According to r²SCAN, Y on the Hf site paired with Cu in an interstitial position in m-HfO$_{2}$ has a metastable acceptor level (1-/0) above E$_{v}$ of 4.34 eV and a metastable double acceptor level (2-/1-) above E$_{v}$ of 4.03 eV.
According to r²SCAN, Ge on the Zr site paired with Mg on the Zr site in m-ZrO$_{2}$ has a metastable double acceptor level (2-/1-) above E$_{v}$ of 0.67 eV, a metastable triple acceptor level (3-/2-) above E$_{v}$ of 3.38 eV and a metastable transition level (4-/3-) above E$_{v}$ of 3.27 eV.
At the r²SCAN level, F on O's site next to a vacancy of Zr in HfZrO4 (space group Pc) (an ordered alloy) (remark: F_O–v_Zr can rearrange into a lower defect) shows a metastable double acceptor level (2-/1-) above E$_{v}$ of 0.95 eV and a metastable triple acceptor level (3-/2-) above E$_{v}$ of 0.73 eV.
At the HSE06 level, F on the O site paired with La on the Al site in alpha-Al$_{2}$O$_{3}$ (space group R-3c) shows a metastable donor level (0/1+) above E$_{v}$ of 7.32 eV, a metastable donor level (0/1+) below E$_{c}$ of 0.79 eV, a metastable acceptor level (1-/0) above E$_{v}$ of 6.59 eV and a metastable acceptor level (1-/0) below E$_{c}$ of 1.51 eV.